Computed values

gallium zinc oxide (amorphous, 2 Ga per 1 Zn), Ga atom (with a share of the trapped electrons; neighbours O at 1.91, 1.92 and 1.94 Å; nearest metal Ga at 2.51 Å; 1.6 Å from the defect) at an O vacancy (charge 0; the missing O was bonded to 2 Ga and 1 Zn; nearest metals Ga at 1.5 Å, Ga at 1.6 Å, Zn at 3.3 Å, Ga at 3.3 Å and Ga at 3.5 Å); r2SCAN (remark: a learned potential made the glass); n_s(defect) − n_s(no defect) within the same atom's sphere: 0.11
indium gallium oxide (amorphous, 2 In per 1 Ga), In atom (with a share of the trapped electrons; neighbours O at 2.07, 2.16, 2.33 and 2.63 Å; nearest metal In at 2.94 Å; 2.13 Å from the defect) at interstitial H (charge -1; as a hydroxyl; nearest metals In at 2.1 Å, In at 2.4 Å, In at 2.4 Å, In at 2.7 Å and In at 2.8 Å); r2SCAN (remark: a learned potential made the glass; the structure isn't a minimum in HSE06; it may ionize in a larger cell; metals trap two of the electrons, and in HSE06 such forms are almost never as stable as charge +1); n_s(defect) − n_s(no defect) within the same atom's sphere: 0.22
a-In–Ga–Zn–O with cation ratio In:Ga:Zn = 2:1:2, In atom (with a share of the trapped electrons; neighbours O at 2.11, 2.23, 2.24, 2.25 and 2.41 Å; nearest metal In at 2.93 Å; 1.97 Å from the defect) at an O vacancy (charge 0; the missing O was bonded to 2 In and 1 Ga; nearest metals In at 1.5 Å, In at 2.0 Å, Ga at 2.1 Å, Ga at 3.2 Å and Zn at 3.4 Å); r2SCAN (remark: a learned potential made the glass); n_s(defect) − n_s(no defect) within the same atom's sphere: 0.06
indium zinc oxide (amorphous, 1 In per 3 Zn), Zn atom (with a share of the trapped electrons; neighbours O at 2.01, 2.02 and 2.05 Å; nearest metal In at 2.70 Å; 1.18 Å from the defect) at an O vacancy (charge 0; the missing O was bonded to 2 In and 1 Zn; nearest metals Zn at 1.2 Å, In at 1.9 Å, In at 2.1 Å, Zn at 3.2 Å and Zn at 3.4 Å); r2SCAN (remark: a learned potential made the glass); n_s(defect) − n_s(no defect) within the same atom's sphere: 0.09
a-In–Ga–Zn–O with cation ratio In:Ga:Zn = 2:3:1, In atom (with a share of the trapped electrons; neighbours O at 2.08, 2.16, 2.16 and 2.51 Å; nearest metal Ga at 2.71 Å; 1.9 Å from the defect) at an O vacancy (charge 0; the missing O was bonded to 2 In and 2 Ga; nearest metals In at 1.9 Å, Ga at 1.9 Å, Ga at 2.4 Å, In at 2.4 Å and In at 3.6 Å); r2SCAN (remark: a learned potential made the glass); n_s(defect) − n_s(no defect) within the same atom's sphere: 0.12
low-density non-crystalline InGaZnO4 (mass density 5.24 g/cm³), In atom (with a share of the trapped electrons; neighbours O at 2.07, 2.13 and 2.21 Å; nearest metal In at 2.84 Å; 1.78 Å from the defect) at an O vacancy with one H 4.2 Å away (charge -1; as H on metal; the missing O was bonded to 2 In and 1 Zn; the metals nearest to the vacant site are In at 1.6 Å, In at 1.8 Å, Zn at 2.2 Å, Zn at 2.6 Å and In at 3.4 Å); r2SCAN (remark: a learned potential made the glass; metals trap two of the electrons, and in HSE06 such forms are almost never as stable as charge +1); n_s(defect) − n_s(no defect) within the same atom's sphere: 0.13
amorphous Ga-Zn oxide (Ga:Zn = 5:1), Ga atom (with a share of the trapped electrons; neighbours O at 1.78, 1.96 and 2.01 Å; nearest metal Ga at 2.38 Å; 3.2 Å from the defect) at interstitial H (charge -1; as a hydroxyl; nearest metals Ga at 2.4 Å, Ga at 2.5 Å, Ga at 2.9 Å, Ga at 3.0 Å and Ga at 3.2 Å); r2SCAN (remark: a learned potential made the glass; metals trap two of the electrons; includes a lasting rearrangement of the glass); n_s(defect) − n_s(no defect) within the same atom's sphere: 0.09
amorphous Ga-Zn oxide (Ga:Zn = 1:2), Zn atom (with a share of the trapped electrons; neighbours O at 1.93, 1.98 and 2.08 Å; nearest metal Zn at 2.43 Å; 1.8 Å from the defect) at an O vacancy (charge 0; the missing O was bonded to 1 Ga and 3 Zn; nearest metals Zn at 1.4 Å, Zn at 1.8 Å, Zn at 1.8 Å, Ga at 3.2 Å and Zn at 3.2 Å); r2SCAN (remark: a learned potential made the glass; includes a lasting rearrangement of the glass); n_s(defect) − n_s(no defect) within the same atom's sphere: 0.08
a-In–Ga–Zn–O with cation ratio In:Ga:Zn = 1:2:1, Ga atom (with a share of the trapped electrons; neighbours O at 1.86, 1.87 and 1.92 Å; nearest metal In at 2.64 Å; 1.7 Å from the defect) at an O vacancy (charge 0; the missing O was bonded to 1 In, 1 Ga and 1 Zn; nearest metals In at 1.3 Å, Ga at 1.7 Å, Zn at 3.2 Å, In at 3.4 Å and Zn at 3.5 Å); r2SCAN (remark: a learned potential made the glass; includes a lasting rearrangement of the glass); n_s(defect) − n_s(no defect) within the same atom's sphere: 0.07
amorphous In-Ga oxide (In:Ga = 3:1), In atom (with a share of the trapped electrons; neighbours O at 2.18, 2.22, 2.24 and 2.26 Å; nearest metal In at 2.94 Å; 1.61 Å from the defect) at an O vacancy (charge 0; the missing O was bonded to 3 In; nearest metals In at 1.6 Å, In at 1.8 Å, In at 2.3 Å, Ga at 3.6 Å and In at 3.8 Å); r2SCAN (remark: a learned potential made the glass); n_s(defect) − n_s(no defect) within the same atom's sphere: 0.14
a-In–Ga–Zn–O with cation ratio In:Ga:Zn = 3:1:2, In atom (with a share of the trapped electrons; neighbours O at 2.13, 2.21, 2.28 and 2.43 Å; H at 2.22 Å; nearest metal In at 2.73 Å; 1.96 Å from the defect) at an O vacancy holding one H (charge -1; as H on metal; the missing O was bonded to 3 In and 1 Ga; nearest metals In at 2.0 Å, Ga at 2.1 Å, In at 2.2 Å, In at 2.2 Å and Zn at 3.3 Å); r2SCAN (remark: a learned potential made the glass; it may ionize in a larger cell; metals trap two of the electrons, and in HSE06 such forms are almost never as stable as charge +1); n_s(defect) − n_s(no defect) within the same atom's sphere: 0.12
a-In–Ga–Zn–O with cation ratio In:Ga:Zn = 1:4:1, Ga atom (with a share of the trapped electrons; neighbours O at 1.90, 1.93 and 1.96 Å; nearest metal Ga at 2.42 Å; 1.24 Å from the defect) at an O vacancy (charge 0; the missing O was bonded to 3 Ga; nearest metals Ga at 1.2 Å, Ga at 1.7 Å, Ga at 3.0 Å, Zn at 3.1 Å and Ga at 3.5 Å); r2SCAN (remark: a learned potential made the glass); n_s(defect) − n_s(no defect) within the same atom's sphere: 0.14